DFT results

Formula	Method	Remark	Band offset VBM(film) − VBM(substrate) [eV]	Band offset CBM(film) − CBM(substrate) [eV]
Cmce BaB$_2$Se$_6$ (001)/F$\bar{4}$3m TbNiSb (110)	r²SCAN+rVV10 with HSE06 band edges	4f levels left out	-1.21	0.931
I4$_1$/amd TiO$_2$ (112)/Pa$\bar{3}$ PtP$_2$ (110)	r²SCAN+rVV10 with HSE06 band edges	-	-2.66	-0.824